Formula, Symmetry, System, Method, Remark, Result, expt.
Al₂InBP₄, "R3m, #160", "Sn replacing Al (Sn_Al) (site 1 of 2), 1/8 substitution", DFT-r2SCAN, -, lattice constant a 3.810 Å; lattice constant c 37.95 Å; mean distance from the doped site to its 4 nearest neighbours 2.494 Å; change in volume per atom 1.440 %, -
RuAl2, Fddd, "Zr substituting for Al, 1 in 16", DFT-r2SCAN, -, lattice constant a 4.756 Å; lattice constant b 8.032 Å; lattice constant c 8.925 Å; mean distance from the doped site to its 10 nearest neighbours 2.752 Å; change in volume per atom 3.353 %, -
In₃MnBa, "Pm3̄m, #221", -, DFT-r2SCAN, -, lattice constant a 5.185 Å; density 6.395 g/cm³; mean distance to the nearest neighbour 2.807 Å; mean distance from In to its 2 nearest neighbours 2.592 Å, -
Bi₂HgHf₆, "P6̄2m, #189", -, DFT-r2SCAN, -, lattice constant a 7.763 Å; lattice constant c 3.899 Å; density 13.79 g/cm³; mean distance to the nearest neighbour 2.906 Å; mean distance from Bi to its 9 nearest neighbours 3.032 Å, -
NiEuSi₂, "Cmcm, #63", "Sr replacing Eu (Sr_Eu), 1/8 substitution", DFT-PBEsol, not the ground state, lattice constant a 4.098 Å; lattice constant b 16.36 Å; lattice constant c 3.997 Å; mean distance from the doped site to its 15 nearest neighbours 3.154 Å; change in volume per atom 0.824 %, -
yavapaiite-type HfBaP₂O₈, -, "S replacing O (S_O) (site 3 of 3), 1/32 substitution", DFT-HSE06, -, lattice constant a 8.661 Å; lattice constant b 5.345 Å; lattice constant c 7.995 Å; mean distance from the doped site to its nearest neighbour 2.034 Å; change in volume per atom 2.071 %, -
SnTi₄MgC₂, "P6̄m2, #187", "Pb replacing Sn (Pb_Sn), 1/4 substitution", DFT-r2SCAN, -, lattice constant a 3.142 Å; lattice constant c 14.32 Å; mean distance from the doped site to its 12 nearest neighbours 3.063 Å; change in volume per atom 0.591 %, -
hexagonal Pt₂Si, -, -, DFT-PBEsol, -, lattice constant a 6.489 Å; lattice constant c 3.545 Å, "a = 6.525, c = 3.603 Å (C22)"